Simulation summary

Q: What does r²SCAN+D3(BJ) give for monoclinic MoSSe (Cm) (ε_biax = +2.25% in the (100) plane, all other strains zero)?
A: The E(ε) − E(0) is 15.19 meV per atom and the mean in-plane stress (negative in compression) is 5.396 GPa.

Q: What does r2SCAN give for rhombohedral ordered Si0.5Ge0.5 (R-3m) (ε_biax = +3% in the (11-20) plane, all other strains zero)?
A: The E(ε) − E(0) is 23.98 meV per atom and the mean in-plane stress (negative in compression) is 5.595 GPa.

Q: What does PET-OMat-S (machine-learned potential) give for rock salt ZnO (Fm-3m) (+0.5% uniaxial strain parallel to [001])?
A: The E(ε) − E(0) is 0.061 meV per atom and the uniaxial stress (tension positive) is 0.424 GPa.

Q: What does GFN1-xTB (tight binding) give for rhombohedral ordered Sn0.25Ge0.75 (R3m) ((0001) plane strained biaxially by -0.5%)?
A: The E(ε) − E(0) is 0.502 meV per atom and the mean in-plane stress (negative in compression) is -0.577 GPa.

Q: What does PBEsol give for NiAs-type MgTe (P63/mmc) (+1.5% biaxial strain in the (0001) plane, other dimensions held)?
A: The E(ε) − E(0) is 4.174 meV per atom and the mean in-plane stress (negative in compression) is 1.675 GPa.

Q: What does EAM (force field) give for TaMo5 (Cmmm) (+2% biaxial strain in the (001) plane)?
A: The E(ε) − E(0) is 15.84 meV per atom and the mean in-plane stress (negative in compression) is 7.671 GPa.

Task: estimate the AM05 result for half-Heusler TiIrSb (F-43m) (-1.2% uniaxial strain parallel to [110]).
Answer: E(ε) − E(0) 1.610 meV per atom and uniaxial stress (tension positive) -2.220 GPa

Q: What does PET-MAD-S 1.6 (machine-learned potential) give for cubic Hf3N4 (-3% uniaxial strain parallel to [110])?
A: The E(ε) − E(0) is 8.667 meV per atom and the uniaxial stress (tension positive) is -8.893 GPa.

Q: What does SevenNet-0 (machine-learned potential) give for rhombohedral ordered Hg0.75Zn0.25S0.25Te0.75 (R3m) (ε_biax = +2.4% in the (11-20) plane, all other strains zero)?
A: The E(ε) − E(0) is 7.526 meV per atom and the mean in-plane stress (negative in compression) is 1.683 GPa.

Q: What does HSE06 give for D022 VAl3 (I4/mmm) (-1.6% uniaxial strain along [100])?
A: The E(ε) − E(0) is 2.347 meV per atom and the uniaxial stress (tension positive) is -3.244 GPa.

Task: estimate the r2SCAN result for trigonal ordered InP0.75As0.25 (P3m1) (+2.4% strain along the [0001] axis, no transverse cell relaxation).
Answer: E(ε) − E(0) 5.997 meV per atom and uniaxial stress (tension positive) 2.976 GPa

Q: What does r2SCAN give for orthorhombic yttrium scandium nitride YScN2 (Pmmn) ((001) plane strained biaxially by +1.5%)?
A: The E(ε) − E(0) is 7.238 meV per atom and the mean in-plane stress (negative in compression) is 6.049 GPa.